formula	space group	system	functional	remark	result
bismuth selenide BiSe₂	C2/m, #12	(203̄)-oriented surface	r²SCAN+rVV10	may be polar	surface energy 0.51 J/m2
Cd6RhO8	Fm-3m	-	r²SCAN	-	volume 13.4 Å³/atom
intermetallic Pt₂HfIn	Fm3̄m, #225	-	r²SCAN	-	magnetic moment 0.00 μB/atom
intermetallic Au₂ZrAl	Fm3̄m, #225	-	r²SCAN, with independent particles	-	film's extinction coefficient k at 365 nm 2.48; film's refractive index n at 365 nm 2.56
gadolinium scandium oxide Gd₃ScO₆	R3̄, #148	-	r²SCAN	-	volume 14.7 Å³/atom
CuAlTe2	I-42d	temperature: 900, carriers: electrons, doping: 19	r²SCAN	-	rate at which polar phonons scatter electrons in the pure crystal at 900 K 72.1 per ps; electrons' deformation potential 5.4 eV; electronic permittivity, as AMSET was given it 8.6; static permittivity, as AMSET was given it 10.1; polar phonon's effective energy 35 meV; longitudinal modulus, as AMSET was given it 92 GPa
hafnium zirconium cobalt silicide Hf₂ZrCo₂Si₃	Cmcm, #63	-	r²SCAN	-	volume 15.2 Å³/atom
Sc₄AsTe₃	Pm3̄m, #221	-	r²SCAN	-	magnetic moment 0.00 μB/atom
zinc beryllium sulfide Zn₃BeS₄	R3m, #160	-	r²SCAN	-	volume 18.3 Å³/atom
lead bismuth selenide Pb₂Bi₂Se₅	P3̄m1, #164	(0001)-oriented surface	r²SCAN+rVV10	-	ionization potential 6.08 eV
B2 AgMg(110) surface	-	-	r²SCAN	-	surface energy 0.95 J/m2
thallium niobium selenide TlNb₆Se₈	P3̄, #147	-	r²SCAN	-	formation energy -0.98 eV/atom
Ca3AuN	Pm-3m	compare: mixture	RPBE	-	band gap in RPBE 0.00 eV
SnBeAsP	Cc, #9	-	r²SCAN	-	magnetic moment 0.00 μB/atom
sodium tin sulfide NaSn₄S₈	F4̄3m, #216	-	r²SCAN+rVV10	-	plasma frequency along a 2.53 eV; plasma frequency along b 2.53 eV; plasma frequency along c 2.53 eV; highest plasma frequency of any direction 2.53 eV
Ga4As3P	P-43m	-	PBEsol, with the gap widened to HSE06's	-	electronic permittivity with the gap widened to HSE06's 10.6; static permittivity with the gap widened to HSE06's 12.6
SrAg2SiSe4	I222	-	r²SCAN+rVV10	-	density 5.47 g/cm³; energy above competing phases -2 meV/atom; cohesive energy 3.85 eV/atom
intermetallic ScZr₂Bi	Cmcm, #63	-	r²SCAN	-	largest atomic moment 0.46 μB; magnetisation 0.00 T; size of the spin polarisation at Fermi level 0.00 %; lead of parallel spins over the best other order -10.6 meV per magnetic atom
InGd₂SbO₇(031) surface	Imma, #74	-	r²SCAN	may be polar	surface energy 1.36 J/m2
pyrite-type MgTe₂	-	-	HSE06, on the structure from r²SCAN	-	electronic permittivity in HSE06 8.32
gold tantalum oxide AuTaO₄	P1̄, #2	temperature: 300, grain: 20	Boltzmann equation in PET-OMat, on a structure that the potential relaxed and DFT didn't	-	mean lattice thermal conductivity in grains of 20 nm at 300 K by the Boltzmann equation in a learned potential 3.35 W/(m K)
Cd₂OS	I4̄2d, #122	-	AMSET without the carriers' screening of phonons (r²SCAN's bands fitted to HSE06's, with spin-orbit coupling)	-	share of polar phonons in the pure crystal's scattering of electrons at 300 K 81 %; ratio of the best axis's peak power factor with electrons at 300 K by AMSET to the worst axis's at that doping 1.0; peak power factor with electrons at 300 K by AMSET along the best axis 2.3 μW/(cm K²); conductivity with 10¹⁹ electrons per cm³ at 300 K by AMSET 260 S/cm; mobility with 10¹⁹ electrons per cm³ at 300 K by AMSET 163 cm²/(V s)
tin tungsten oxide SnWO₄	Pnna, #52	-	r²SCAN	-	lattice thermal conductivity in its best direction at 300 K by the Boltzmann equation in r2SCAN 1.90 W/(m K)
titanium aluminum silicide Ti₂AlSi₃	Amm2, #38	-	r²SCAN+rVV10, for the best-conducting or the mean polarisation	above a zero of ε1 at 0.92 eV that is too damped to count	energy of the lowest plasmon for the best-conducting or the mean polarisation 18.75 eV